DFT results

Formula & Symmetry & Theory & Remark & Result \\
\hline
TiAlLiO4 (103) & Imma & r²SCAN & may be polar & surface energy 1.47 J/m2 \\
Y4O4S3 & Cm & r²SCAN with independent particles and HSE06's gap, at 589 nm & - & birefringence at 589 nm, if that lies below the direct gap 0.758; refractive index at 589 nm, if that lies below the direct gap 2.46 \\
Ca3MgO & Pm-3m & r²SCAN & - & formation energy -1.24 eV/atom \\
Sn4CaTe5 & R-3m & r²SCAN+rVV10 & - & bulk modulus 46 GPa \\